Calculations on Sn3Te4 [R-3m] with r2SCAN+rVV10 yield a volume per atom of 31.9 Å^3/atom.